Calculated properties

According to r2SCAN meta-GGA, Cs2KTlF6 (space group Fm-3m) has a theoretical smallest same-k valence-to-conduction gap with SOC of 4.77 eV.

At the r2SCAN meta-GGA level, BaCaPuO6 (space group P-31c) shows a theoretical smallest same-k valence-to-conduction gap with SOC of 0.42 eV.

According to r2SCAN meta-GGA, LiNb3Rh4Bi4 (space group I-42m) has a theoretical smallest same-k valence-to-conduction gap with SOC of 1.05 eV.

At the r²SCAN+rVV10 level, Na3LiTh2Se6 (space group C2/m) shows a theoretical smallest same-k valence-to-conduction gap with SOC of 2.70 eV.

At the r²SCAN+rVV10 level, LiCa2BiSe4 (space group P2/m) shows a theoretical smallest same-k valence-to-conduction gap with SOC of 1.31 eV.

At the r²SCAN+rVV10 level, SrPb2GeTe4 (space group P2/m) shows a theoretical smallest same-k valence-to-conduction gap with SOC of 0.42 eV.

According to r²SCAN+rVV10, Tl3BS4 (space group C2) has a theoretical smallest same-k valence-to-conduction gap with SOC of 1.61 eV.

According to r²SCAN+rVV10, GaSnI2Cl (space group Cmcm) has a theoretical smallest same-k valence-to-conduction gap with SOC of 1.87 eV.

At the r²SCAN+rVV10 level, Na5AcBr8 (space group I-4) shows a theoretical smallest same-k valence-to-conduction gap with SOC of 4.70 eV.

According to r²SCAN+rVV10, NaPb2YBr8 (space group P2/m) has a theoretical smallest same-k valence-to-conduction gap with SOC of 2.85 eV.

At the r²SCAN+rVV10 level, LiCa2PaS5 (space group Cmc2_1) shows a theoretical smallest same-k valence-to-conduction gap with SOC of 1.78 eV.

At the r2SCAN meta-GGA level, BaScNpO6 (space group P-31c) shows a theoretical smallest same-k valence-to-conduction gap with SOC of 1.23 eV.